First-principles data

compound  space group  theory  remark  result
Ta₃NbW₃  Amm2, no. 38  PET-MAD-S 1.6 (machine-learned potential)  -  G_Hill 66.85 GPa; VRH Young's modulus 177.0 GPa; ω_max(Γ) of the simulation cell 199.7 cm⁻¹; excess enthalpy over a mechanical mixture of I4/mmm Ta₄W₃ and I4/mmm Nb₄W₃ -0.625 meV per atom; Hill-averaged Poisson ratio 0.324; longitudinal sound velocity v_l (polycrystalline) 3.943 km/s
Mn₂Fe₄GeGa  Amm2, no. 38  SevenNet-0 (machine-learned potential)  -  G_Hill 40.09 GPa; VRH Young's modulus 105.1 GPa; ω_max(Γ) of the simulation cell 246.8 cm⁻¹; Hill-averaged Poisson ratio 0.311; longitudinal sound velocity v_l (polycrystalline) 4.215 km/s; transverse sound velocity v_t of the polycrystalline aggregate 2.206 km/s
Ga₃Al₂N₂P₃  Cm, no. 8  PBEsol  -  G_Hill 63.12 GPa; VRH Young's modulus 159.4 GPa; Hill-averaged Poisson ratio 0.263; H_V (empirical estimate) 9.531 GPa; longitudinal sound velocity v_l (polycrystalline) 7.006 km/s; transverse sound velocity v_t of the polycrystalline aggregate 3.974 km/s
KNa₂Au₃As₂  R3̄m, no. 166  PET-OMAD-S+D3(BJ) (machine-learned potential)  -  G_Hill 18.28 GPa; VRH Young's modulus 47.79 GPa; C11 66.71 GPa; C12 30.78 GPa; C13 26.29 GPa; C33 71.32 GPa
ZrSi₂C₃  Cm, no. 8  PBEsol  -  G_Hill 57.58 GPa; VRH Young's modulus 156.7 GPa; Hill-averaged Poisson ratio 0.360; longitudinal sound velocity v_l (polycrystalline) 7.917 km/s; transverse sound velocity v_t of the polycrystalline aggregate 3.700 km/s; Debye temperature (elastic) 540.7 K
Sc₈Co₆GaGe  I4/mmm, no. 139  MACE-MPA-0 (machine-learned potential)  -  G_Hill 45.13 GPa; VRH Young's modulus 118.1 GPa; ω_max(Γ) of the simulation cell 258.8 cm⁻¹; excess enthalpy over a mechanical mixture of P4/mmm Sc₄Co₃Ga and P4/mmm Sc₄Co₃Ge -0.346 meV per atom; Hill-averaged Poisson ratio 0.308; longitudinal sound velocity v_l (polycrystalline) 5.438 km/s
SrMg₂I₆  C2/m, no. 12  SevenNet-l3i5+D3(BJ) (machine-learned potential)  -  G_Hill 6.99 GPa; VRH Young's modulus 18.13 GPa; Hill-averaged Poisson ratio 0.297
cobalt phosphosulphide  Pca2₁, no. 29  SevenNet-0 (machine-learned potential)  -  G_Hill 59.15 GPa; VRH Young's modulus 153.4 GPa; Hill-averaged Poisson ratio 0.297; longitudinal sound velocity v_l (polycrystalline) 6.371 km/s; transverse sound velocity v_t of the polycrystalline aggregate 3.425 km/s; Debye temperature (elastic) 479.5 K
Hf₃ZrIr₄Sb₄  P4̄2m, no. 111  PET-OMat-S (machine-learned potential)  -  G_Hill 60.57 GPa; VRH Young's modulus 159.4 GPa; C11 231.2 GPa; C12 102.6 GPa; C13 101.9 GPa; C33 224.7 GPa
Sr₈Mg  I4/mmm, no. 139  PET-MAD-S 1.6 (machine-learned potential)  -  G_Hill 5.43 GPa; VRH Young's modulus 14.26 GPa; C11 14.03 GPa; C12 11.44 GPa; C13 12.25 GPa; C33 15.39 GPa
YScMn2CSi2  Cm  PET-OMat-S (machine-learned potential)  -  G_Hill 67.69 GPa; VRH Young's modulus 172.1 GPa; Hill-averaged Poisson ratio 0.271; longitudinal sound velocity v_l (polycrystalline) 6.604 km/s; transverse sound velocity v_t of the polycrystalline aggregate 3.700 km/s; Debye temperature (elastic) 497.5 K
Ni₃CuAl₂  Cmmm, no. 65  EAM (force field)  doubtful: it relaxed to a cell whose proportions differ from the given one's by over 8%  G_Hill 23.86 GPa; VRH Young's modulus 63.09 GPa; Hill-averaged Poisson ratio 0.322; longitudinal sound velocity v_l (polycrystalline) 3.816 km/s; transverse sound velocity v_t of the polycrystalline aggregate 1.956 km/s; Debye temperature (elastic) 277.2 K
NbMoW₄CN₅  Pm, no. 6  PET-MAD-S 1.6 (machine-learned potential)  -  G_Hill 129.5 GPa; VRH Young's modulus 340.1 GPa; ω_max(Γ) of the simulation cell 591.4 cm⁻¹; excess enthalpy over a mechanical mixture of Pm NbW₅CN₅ and Pm NbMo₅CN₅ -6.432 meV per atom; Hill-averaged Poisson ratio 0.313; longitudinal sound velocity v_l (polycrystalline) 5.938 km/s
Mn₆Fe₂Co  Immm, no. 71  MEAM (force field)  -  G_Hill 51.23 GPa; VRH Young's modulus 138.1 GPa; ω_max(Γ) of the simulation cell 245.2 cm⁻¹; Hill-averaged Poisson ratio 0.348; longitudinal sound velocity v_l (polycrystalline) 5.343 km/s; transverse sound velocity v_t of the polycrystalline aggregate 2.580 km/s
Au₂Ag₃  C2/m, no. 12  MACE-MPA-0 (machine-learned potential)  -  G_Hill 26.55 GPa; VRH Young's modulus 73.05 GPa; Hill-averaged Poisson ratio 0.376; longitudinal sound velocity v_l (polycrystalline) 3.171 km/s; transverse sound velocity v_t of the polycrystalline aggregate 1.416 km/s; Debye temperature (elastic) 181.5 K
Yb₂Ni₄AsP₃  Amm2, no. 38  MACE-MPA-0 (machine-learned potential)  -  G_Hill 59.05 GPa; VRH Young's modulus 151.7 GPa; ω_max(Γ) of the simulation cell 357.5 cm⁻¹; excess enthalpy over a mechanical mixture of I4/mmm YbNi₂P₂ and I4/mmm YbNi₂As₂ 4.239 meV per atom; Hill-averaged Poisson ratio 0.284; longitudinal sound velocity v_l (polycrystalline) 4.794 km/s